DFT results

Formula & Space group & Case & Method & Remark & Result \\
\hline
MnYSr$_2$O$_5$ & Pmma & - & r²SCAN+U & - & mass density 5.29 g/cm^3; energy relative to competing phases 120 meV atom⁻¹ \\
Sr2MoOS3 & Immm & - & r2SCAN meta-GGA & - & magnetic moment 0.00 Bohr magnetons per atom \\
Cs8CrO5(N3)3F & P1 & - & HSE06 hybrid DFT & - & theoretical bandgap 1.81 eV \\
Au₃Fe₃MoSnZn & Immm & - & r2SCAN meta-GGA & the magnetic order is undecided & maximum atomic magnetic moment μ$_{max}$ 2.95 μB; saturation magnetisation μ_0M_s 0.62 T; spin polarization ratio at the Fermi energy (absolute value) 24 %; min(E$_{non}$-FM) − E$_{FM}$ 0.0 meV per magnetic atom \\
FeMnN$_2$ & P$\bar{4}$m2 & - & r2SCAN meta-GGA & - & volume per atom 10.8 Å3/atom \\
Ba$_3$O$_4$ & C2/m & - & r2SCAN meta-GGA & - & mass density 5.84 g/cm^3; energy relative to competing phases 11 meV atom⁻¹; cohesive energy 4.96 eV atom⁻¹ \\
AlNb$_2$Ti & F$\bar{4}$3m & - & r2SCAN meta-GGA & - & enthalpy of formation -0.20 eV atom⁻¹ \\
Ti$_2$GeO$_5$ & P2$_1$/c & - & r²SCAN+U & - & magnetic moment 0.00 Bohr magnetons per atom \\
CuLa$_2$SiN$_4$ & C2/m & - & r2SCAN meta-GGA & - & maximum atomic magnetic moment μ$_{max}$ 0.23 μB; saturation magnetisation μ_0M_s 0.00 T; spin polarization ratio at the Fermi energy (absolute value) 0.00 %; min(E$_{non}$-FM) − E$_{FM}$ -5 meV per magnetic atom \\
SrYO2 & P-1 & - & r2SCAN meta-GGA & the magnetic order is undecided & magnetic moment 0.02 Bohr magnetons per atom \\
CuLaSrN$_2$ & Cmmm & - & r2SCAN meta-GGA & - & mass density 5.94 g/cm^3; energy relative to competing phases 9 meV atom⁻¹; cohesive energy 4.77 eV atom⁻¹; electronic density of states at the Fermi level N(E$_F$) 0.11 per eV per atom \\
NbTaAg$_2$Te$_5$ & P$\bar{1}$ & - & r²SCAN+rVV10 & - & mass density 8.14 g/cm^3; energy relative to competing phases 43 meV atom⁻¹; cohesive energy 4.09 eV atom⁻¹; electronic density of states at the Fermi level N(E$_F$) 0.31 per eV per atom \\
Sr3Co2O5(OH)2·2H2O & C2 & - & r²SCAN+U+rVV10 & - & magnetic moment 0.00 Bohr magnetons per atom \\
ZnU2O6 & P321 & - & r2SCAN meta-GGA & - & mass density 8.77 g/cm^3; energy relative to competing phases 10 meV atom⁻¹; cohesive energy 6.37 eV atom⁻¹ \\
VAl$_2$O$_4$ & I$\bar{4}$2d & gap: HSE06, wavelength: 589, thickness: 500 & r²SCAN with independent particles and HSE06's gap, at 589 nm & - & refractive index at 589 nm (for photon energies below the direct gap) 1.97; double refraction at 589 nm (if that is longer than the direct-gap wavelength) 0.017 \\
InMnCeCl$_6$ & P4$_2$nm & - & r²SCAN+U & - & theoretical bandgap 2.02 eV \\
Li$_4$Co$_2$PO$_4$F$_5$ & Cmc2$_1$ & - & r²SCAN+U & - & enthalpy of formation -2.58 eV atom⁻¹ \\
Zr3Cu5 & P-1 & - & r2SCAN meta-GGA & - & volume per atom 15.9 Å3/atom \\
Ti7Nb2Mn12AlSn2 & P-3m1 & - & r2SCAN meta-GGA & - & volume per atom 15.7 Å3/atom \\
Pd$_5$CoSi$_2$ & P$\bar{4}$ & - & r2SCAN meta-GGA & - & shear modulus μ 31 GPa; Young's modulus E 87 GPa \\
Mg$_2$LaAsS$_5$ & Cc & - & r²SCAN+rVV10 & - & theoretical bandgap 1.85 eV \\
GeTcO$_4$ & I4$_1$md & - & r2SCAN meta-GGA & - & shear modulus μ 114 GPa; Young's modulus E 296 GPa \\
CrAu$_2$PtO$_6$ & P4$_1$ & - & r²SCAN+U & - & mass density 9.14 g/cm^3; energy relative to competing phases 30 meV atom⁻¹; electronic density of states at the Fermi level N(E$_F$) 0.28 per eV per atom \\
Ta7Si & C2/m & - & r2SCAN meta-GGA & - & magnetic moment 0.00 Bohr magnetons per atom \\